First-principles data

Q: What does r2SCAN-D4//ωB97X-D3(BJ) give for the gas-phase dissociative ionization e⁻ + IrCp(SMe2) → IrCp + Me2S⁺ + 2 e⁻ (remark: not checked against measurements; a ground state's spin is unsure)?
A: The thermochemical threshold at 0 K is 10.66 eV.

Q: What does r²SCAN give for a Ga atom (with a share of the trapped electrons; neighbours O at 1.84, 1.88 and 1.96 Å; nearest metal Zn at 2.66 Å; 1.52 Å from the defect) at an O vacancy (charge 0; the missing O was bonded to 1 In, 1 Ga and 2 Zn; nearest metals Ga at 1.5 Å, Zn at 1.7 Å, In at 2.3 Å, Zn at 2.6 Å and Zn at 3.3 Å) in a-InGaZnO₄ (remark: such values missed their lab check; a learned potential made the glass)?
A: The ⁷¹Ga quadrupolar coupling constant C_Q is 16.2 MHz and the EFG asymmetry parameter η is 0.21.

Q: What does PBEsol give for Re (hcp) bicrystal with a (112̄4) symmetric tilt boundary, rotation axis [11̄00] (remark: the same calculation in r2SCAN missed its lab check)?
A: The E_GB is 1.820 J m-2.

Task: estimate the CCSD(T)//PBE0-D3(BJ) result for the gas-phase reaction Ti(OMe)3(OEt) → Ti(OH)(OMe)3 + C2H4 (remark: not checked against measurements).
Answer: reaction enthalpy ΔH_r at T = 298 K 62.8 kJ/mol